With DFT (PBEsol), we obtain for equiatomic iron-cobalt (CoFe) in Pm-3m (tensile loading in the [111] direction, uniaxial stress state) a ΔV/V_0 at 15% tensile strain of 7.8 % and a ΔV/V_0 at 17.5% tensile strain of 9.1 %.